Simulation summary

crystal; space group; case; method; remark; result
GePd3; Pnma, no. 62; He interstitial (He_i); r²SCAN; in a cell of 16 atoms; "E_bind (single He interstitial) -2.51 eV; effective volume of one added helium atom 9.6 Å³"
Y4Hf5N10; C2/m; interstitial He; r²SCAN; -; "E_bind (single He interstitial) -0.47 eV; effective volume of one added helium atom 1.1 Å³; He-induced change in net cell magnetic moment (one atom added) 0.00 μB"
CTi2; P-3m1, no. 164; He interstitial (He_i); r²SCAN; -; "E_bind (single He interstitial) -1.91 eV; effective volume of one added helium atom 4.4 Å³; He-induced change in net cell magnetic moment (one atom added) 2.53 μB"
GePtZr; P-62m, no. 189; He interstitial (He_i); r²SCAN; in a cell of 18 atoms; "E_bind (single He interstitial) -3.14 eV; effective volume of one added helium atom 7.2 Å³"
Na3CrO4; Pmn21; interstitial He; r²SCAN; in a cell of 16 atoms; "E_bind (single He interstitial) -0.26 eV; effective volume of one added helium atom 3.1 Å³"
Al5Ir2Ni5Si3; Pmm2, no. 25; He interstitial (He_i); r²SCAN; -; "E_bind (single He interstitial) -1.69 eV; effective volume of one added helium atom 3.8 Å³; He-induced change in net cell magnetic moment (one atom added) 0.00 μB"
Hf9C4N6; P-1; interstitial He; r²SCAN; -; "E_bind (single He interstitial) -0.65 eV; effective volume of one added helium atom 1.5 Å³; He-induced change in net cell magnetic moment (one atom added) 0.00 μB"
Ti3AlC2; P63/mmc; interstitial He; r²SCAN; -; "E_bind (single He interstitial) -2.43 eV; effective volume of one added helium atom 5.9 Å³; He-induced change in net cell magnetic moment (one atom added) 0.00 μB"
BaHgPt8Si8; P4/m, no. 83; He interstitial (He_i); r²SCAN; -; "E_bind (single He interstitial) -0.25 eV; effective volume of one added helium atom 2.4 Å³; He-induced change in net cell magnetic moment (one atom added) 0.00 μB"
Pt4Y3; R-3, no. 148; He interstitial (He_i); MS2; in a cell of 14 atoms; "E_bind (single He interstitial) -2.10 eV; effective volume of one added helium atom 7.3 Å³"
NaPtRhSi; Cmcm, no. 63; He interstitial (He_i); r²SCAN; -; "E_bind (single He interstitial) -1.15 eV; effective volume of one added helium atom -5.0 Å³; He-induced change in net cell magnetic moment (one atom added) 0.00 μB"
Yb2Ge2O7; Fd-3m; interstitial He; r²SCAN; -; "E_bind (single He interstitial) -1.54 eV; effective volume of one added helium atom 3.2 Å³; He-induced change in net cell magnetic moment (one atom added) 0.00 μB"